According to DD-RSH-CAM, a Pb atom occupying an In lattice site (Pb(In)) in bixbyite diindium trioxide (on the 24d site with 6 O neighbours at a mean 2.19 Å) has a shortest Pb–O bond length, q = +1 of 2.12 Å and a Pb dopant offset from the lattice site at q = +1 of 0.01 Å.

According to DD-RSH-CAM, a Pb atom occupying an In lattice site (Pb(In)) in IGZO (ZnInGaO4) (#160) has a shortest Pb–O bond length, q = +1 of 2.16 Å, a Pb dopant offset from the lattice site at q = +1 of 0.00 Å, a shortest Pb–O bond length, q = -1 of 2.41 Å and a Pb dopant offset from the lattice site at q = -1 of 0.19 Å.

According to r2SCAN, a Pb atom occupying a Hf lattice site (Pb(Hf)) in ordered Hf0.5Zr0.5O2 (#65) has a shortest Pb–O bond length, q = 0 of 2.13 Å and a Pb dopant offset from the lattice site at q = 0 of 0.00 Å.

At the HSE06 level, a Pb atom occupying a Zr lattice site (Pb(Zr)) in monoclinic zirconium(IV) oxide (#14) (remark: this charge state isn't settled) shows a shortest Pb–O bond length, q = +2 of 2.08 Å, a Pb dopant offset from the lattice site at q = +2 of 0.22 Å, a shortest Pb–O bond length, q = 0 of 2.11 Å, a Pb dopant offset from the lattice site at q = 0 of 0.04 Å, a shortest Pb–O bond length, q = -2 of 2.26 Å and a Pb dopant offset from the lattice site at q = -2 of 0.11 Å.